Simulation summary

Compound & Case & Theory & Bader charge of the reacting I atom at the transition state [e] \\
\hline
clean TiN(100) surface & reaction TiI4 → TiI3* + I* at a full inhibitor layer of aniline (bound by aniline → C6H6N* + ½ H2; 4.5 per nm²), less one molecule per cell,, 1.78 nm² cell & r2SCAN+rVV10 & -0.55 \\